First-principles data

## manganese [Fm-3m, cubic]
LAK results
density of states at the Fermi level: 1.180 states/eV per atom
average band velocity magnitude at E_F: 4.333 10⁵ m/s